Simulation summary

crystal	symmetry	system	functional	work function [eV]
Ti<sub>3</sub>Co<sub>2</sub>Ga<sub>3</sub>(10-10) slab	#189	5.7 Å thick film	GGA-PBEsol	4.23